At the DFT (PBE) level, the Pt-Zn-Sn compound PtZnSn₈ (C222) shows an electronic density of states near the Fermi level (within about 0.2 eV) of 0.481 states/eV per atom.